Computed values

When the reaction Hf(NMe2)4 → C8H23HfN4* + H* (by C-H scission; Hf(NMe2)4 = tetrakis(dimethylamido)hafnium) at a full inhibitor layer of butylphosphonic acid (bound by BuPO3H2 → PC4H10O3* + ½ H2; 4.8 per nm²) on clean Pt(111) (at a gas pressure of 10 Pa, in a 1.67 nm² simulation cell) is calculated with transition-state theory on r2SCAN+rVV10 (remark: not checked against measurements; from a constrained structure, not a true saddle; its electronic state is in doubt; other bonds change too; the final products' energy is unknown; with estimated vibrations), the log₁₀ of the net reaction rate per surface site (s⁻¹) at 150 °C, side reactions ignored is -62.9, the log₁₀ of the net reaction rate per surface site (s⁻¹) at 250 °C, side reactions ignored is -52.0 and the log₁₀ of the net reaction rate per surface site (s⁻¹) at 350 °C, side reactions ignored is -44.6.

We ran transition-state theory on ωB97M-V//r2SCAN+rVV10 on the reaction O-H* + HfCl4 → O-HfCl3* + HCl at a full inhibitor layer of octylphosphonic acid (bound by OctPO3H2 + OH* → PC8H17O3* + H* + H2O; 5.0 per nm²) on amorphous HfO2 with 6.7 OH per 100 Å² of surface (at a gas pressure of 10 Pa, in a 1.19 nm² simulation cell) (remark: not checked against measurements; a surface atom is drawn up, over an unknown barrier; from a constrained structure, not a true saddle; one patch of a glass that a learned potential made; the reference layer relaxed to a lower form; with estimated vibrations) and found that its log10 of the surface reaction rate constant relative to the adsorbed state, k in s⁻¹, T = 250 °C is -37.3.

We ran transition-state theory on HSE06-D3(BJ)//r2SCAN+rVV10 on the reaction O-H* + AsH3 → O-AsH2* + H2 (with that O pulled off the surface in the product's settled form, so that the unit has no bond to the surface) on amorphous Al2O3 with 7.2 OH per 100 Å² of surface (at a gas pressure of 10 Pa, in a 1.11 nm² simulation cell) (remark: not checked against measurements; a product has no bond to the surface, and might desorb; includes a surface proton's move; one patch of a glass that a learned potential made; the slab has a lower form) and found that its log10 of the first-order rate constant for desorption of the gaseous product in s⁻¹ at 250 °C is 12.8.

When the reaction Ru(acac)2(CO)2 → C12H13O6Ru* + H* (by C-H scission; Ru(acac)2(CO)2 = bis(acetylacetonato)dicarbonylruthenium) on clean Cu(111) (slab cell with a surface area of 1.48 nm²) is calculated with r2SCAN+rVV10 (remark: this method missed its lab check on barriers), the ΔE‡ relative to the separated reactants is -0.25 eV.

We ran HSE06-D3(BJ)//r2SCAN+rVV10 on the reaction MoO2(acac)* + H2 → MoHO2* + Hacac on amorphous TiO2 with 4.1 OH per nm², carrying the product of O-H* + MoO2(acac)2 → O-MoO2(acac)* + Hacac (1.46 nm² cell) (remark: not checked against measurements; one patch of a glass that a learned potential made; the precursor's own reaction is doubtful) and found that its ΔE_rxn (separated reactants → adsorbed products) is 0.46 eV, its reaction energy including product desorption, relative to the separated reactants is 1.88 eV and its E_des of the gaseous product is 1.41 eV.

We ran transition-state theory on r2SCAN+rVV10 on the reaction [C3H5O]* + MoCl5 → Cl* + [C3H5O]MoCl4 at a full inhibitor layer of acetone (bound by acetone → C3H5O* + ½ H2; 4.7 per nm²) on bare W(110) (1.48 nm² cell, gas at 10 Pa) (remark: not checked against measurements; each molecule is taken to wait as the bound ion; from a constrained structure, not a true saddle; the adsorbed precursor is ionized, so this holds only at about one per cell; the top may be a constrained point on the way into the layer; with estimated vibrations) and found that its Arrhenius activation energy at 400 °C, relative to the adsorbed state is 1.23 eV, its log10(ν / s⁻¹) of the reaction out of the adsorbed state at 400 °C is 12.2 and its log10 of the surface reaction rate constant relative to the adsorbed state, k in s⁻¹, T = 400 °C is 2.9.

We ran transition-state theory on rev-vdW-DF2//r2SCAN+rVV10 on the reaction [C6H5N]H* + MoO2(acac)2 → [C6H5N]MoO2(acac)* + Hacac (MoO2(acac)2 = bis(acetylacetonato)dioxomolybdenum) at a full inhibitor layer of aniline (bound by aniline → C6H6N* + ½ H2; 4.5 per nm²), less one molecule per cell, on clean (100) surface of TiN (at a gas pressure of 10 Pa, in a 1.78 nm² simulation cell) (remark: not checked against measurements; from a constrained structure, not a true saddle; its electronic state is in doubt; the top may be a constrained point on the way into the layer; with estimated vibrations) and found that its log₁₀ of the net reaction rate per surface site (s⁻¹) at 150 °C, side reactions ignored is -2.4, its log₁₀ of the net reaction rate per surface site (s⁻¹) at 250 °C, side reactions ignored is -2.5 and its log₁₀ of the net reaction rate per surface site (s⁻¹) at 350 °C, side reactions ignored is -2.7.

We ran optB88-vdW//r2SCAN+rVV10 on the reaction O-H* + AlHMe2 → O-AlHMe* + CH4 (AlHMe2 = hydridodimethylaluminium) on amorphous SiO2 with 4.1 OH per 100 Å² of surface (slab cell with a surface area of 1.45 nm²) (remark: not checked against measurements; one patch of a glass that a learned potential made; the slab has a lower form) and found that its reaction energy including product desorption, relative to the separated reactants is -2.78 eV.